First-principles data

Q: What does LDA + Landauer transport give for Mn impurity at the hcp Ru (10-13)[1-210] symmetric tilt GB (Ru-site substitution, solute areal density 2.25 nm⁻²) (remark: the same calculation in r2SCAN missed its lab check on pure metals' clean boundaries; the functionals differ widely on the added resistance; what a magnetic solute adds depends strongly on the functional; may not be converged)?
A: The spin-up specific resistance is 0.666 fΩ m² and the specific resistance for spin-down electrons is 0.725 fΩ m².

Task: estimate the r2SCAN + Landauer transport result for Mn on the Ru site at the Σ3 (112)[1-10] symmetric tilt grain boundary of CsCl-type RuAl (with 1.15 solute atoms per square nanometre) (remark: this method missed its lab check on pure metals' clean boundaries; what a magnetic solute adds depends strongly on the functional; may not be converged).
Answer: spin-up specific resistance 1.63 fΩ m² and specific resistance for spin-down electrons 1.70 fΩ m²

Q: What does r2SCAN + Landauer transport give for Mo at the Σ11 (113)[1-10] symmetric tilt grain boundary in fcc Cu (substituting for Cu, 3.14 solute atoms per nm²) (remark: this method missed its lab check on pure metals' clean boundaries; what a magnetic solute adds depends strongly on the functional; the functionals differ on the solute's moment; may not be converged)?
A: The spin-up specific resistance is 1.80 fΩ m² and the specific resistance for spin-down electrons is 1.67 fΩ m².